Calculated properties

Task: estimate the r2SCAN result for V_O with 2 added F near the m-HfO$_2$(001)/a-SiO$_2$ interface (0.2 Å into the monoclinic HfO2 from interface 1) (remark: one site in one model; includes a wider rearrangement of the stack; not checked against measurements).
Answer: binding energy (positive if bound) relative to 2 separate atoms of interstitial F 4.7 Å into the amorphous SiO2 (Fermi level at the CBM of monoclinic HfO2) 1.62 eV